First-principles data

According to r2SCAN with HSE06's shift, a-Sn$_{17.7}$In$_{14.3}$W$_{2.8}$O$_{65.2}$ (remark: a learned potential made the glass) has a calculated Tauc gap energy E$_{T}$ of 2.77 eV and an index of refraction (n) for 633 nm light of 2.084.